Calculated properties

When monoclinic Rb₂Cu₂Cl₃Br₃ (space group Cm) is calculated with DFT-PBEsol, the electronic density of states near the Fermi level (within about 0.4 eV) is 0.626 states/eV per atom.
We ran PET-OMat-S (machine-learned potential) on a neutral V_{C} center (site 4 of 5) in rhombohedral ordered Sn₀.₂Si₀.₈C (space group R3m) (30-atom supercell, elemental reference states) and found that its ΔE_f is 3.76 eV.
We ran LDA+U on baddeleyite titanium dioxide (001) (film thickness 7.4 Å) (remark: doubtful: the cells may differ in a second way, such as a distortion that only some of them made, so their differences needn't come from the stated change) and found that its electron affinity is 4.62 eV. Measurements on TiO2 (rutile, P42/mnm) find an electron affinity of 3.9 eV (approximate).
We ran DFT-PBEsol on a neutral V_{C} center in tetragonal LaCo₂C₂ (space group I4/mmm) (supercell size: 25 atoms) and found that its average outward relaxation of the first-neighbor shell around the defect is 0.053 angstrom and its displacement d_max of the most displaced host atom is 0.057 angstrom.
We ran DFT-PBE on rhombohedral Nb₂CN (101̄0) (space group R3̄m) (film thickness 3.6 Å) and found that its electronic density of states near the Fermi level (within about 0.2 eV) is 0.480 states/eV per atom.
We ran DFT-PBE on a Pb_{In} center in tetragonal ordered In₀.₅Al₀.₅N (space group I4̄2d) (substituted fraction x = 1/8) and found that its substitutional energy is 2.12 eV.
When the (100) face of orthorhombic hafnium oxide (HfO₂) (space group Pca2₁) (film thickness 7.8 Å) is calculated with DFT-PBEsol, the E_vac − E_VBM is 7.22 eV.
We ran DFT-PBEsol on a (112̄0)-oriented film of AlCu (~10 Å thick, outermost Al replaced by Ga) and found that its electronic density of states near the Fermi level (within about 0.2 eV) is 0.300 states/eV per atom.
When β-tungsten (111) (film thickness 4.0 Å) is calculated with DFT-PBEsol, the workfunction is 4.62 eV. As measured, W (Im-3m) has a work function of 4.43 eV (single crystal, (111) face, from emission characteristics).
When 3C-silicon carbide (110) (space group F4̄3m) (15.4 Å thick hydrogen-passivated film) is calculated with DFT-PBEsol, the electron affinity is 3.50 eV.
We ran DFT (LDA) on Zn substituting for Ni in Ni (space group Fm-3m) (6.25% Zn) and found that its electronic density of states near the Fermi level (within about 0.4 eV) is 1.507 states/eV per atom, its spin polarization near the Fermi level is -49.78 %, its net spin magnetic moment per cell is 7.416 Bohr magnetons and its maximum atom-resolved spin moment is 0.497 Bohr magnetons.
When monoclinic Si₅C₃ (010) (space group Cm) (film thickness 4.8 Å) is calculated with DFT-r2SCAN, the workfunction is 4.79 eV.
We ran PET-OMAD-S (machine-learned potential) on hexagonal ordered Sn₀.₅Ge₀.₅ (0001) (space group P6̄m2) (7.2 Å thick hydrogen-passivated film) and found that its γ (relative to bulk and molecular H₂) is 0.430 J/m².
We ran B3LYP on monoclinic In₅P₂AsSb₂ (space group Cm) (remark: doubtful: the k-mesh, or the interpolation on it, may be too coarse) and found that its theoretical widest DOS gap near the Fermi level E_F is 0.526 eV and its theoretical energy gap between occupied and unoccupied states is 0.526 eV.
When PbSn2O3 (space group P21/m) is calculated with PBE+D3(BJ), the volume per atom is 18.4 Å³ per atom.
We ran RPBE on orthorhombic Ru₂Ir (100) (space group Immm) (film thickness 5.4 Å) and found that its theoretical energy gap is 0.00 eV.
We ran WC on a neutral V_{Cl} center in tetragonal potassium tetrachloropalladate(II) (K₂PdCl₄) (space group P4/mmm) (28-atom supercell, elemental reference states) (remark: doubtful: it includes the strain energy of another functional's geometry) and found that its ΔE_f is 2.63 eV.
When PtCuAl4 (space group R-3m) is calculated with SCAN, the electronic density of states near the Fermi level (within about 0.4 eV) is 0.336 states/eV per atom.
We ran DFT-PBEsol on a C_{N} center in aluminum nitride (AlN) (substituted fraction x = 1/18) (remark: doubtful: it includes the strain energy of another functional's geometry) and found that its substitutional energy is 5.11 eV.
We ran PBE+D3 on a neutral V_{Cl} center in rock-salt lithium chloride (supercell size: 32 atoms) and found that its theoretical widest DOS gap near the Fermi level E_F is 4.025 eV and its theoretical energy gap between occupied and unoccupied states is 0.970 eV. Experimentally, undoped LiCl (NaCl structure, Fm-3m) has a band gap of 9.5 eV (approximate value).
When B3Sb2As (space group Imm2) is calculated with SCAN, the theoretical energy gap is 0.86 eV.
We ran optB88-vdW on B substituting for C in Hf2ZrCN (space group R3m) (25% B) and found that its electronic density of states near the Fermi level (within about 0.4 eV) is 0.532 states/eV per atom.
We ran DFT-PBEsol on rhombohedral CdInAlO₄ (space group R3m) (+1.5% biaxial strain in the (0001) plane, indexed on the ordered cell) and found that its theoretical widest DOS gap near the Fermi level E_F is 1.018 eV and its theoretical energy gap between occupied and unoccupied states is 1.018 eV.
When trigonal Zn₃SeTe₂ (112̄0) (space group P3m1) (film thickness 8.4 Å) is calculated with HSE06@PBE, the E_vac − E_VBM is 5.86 eV.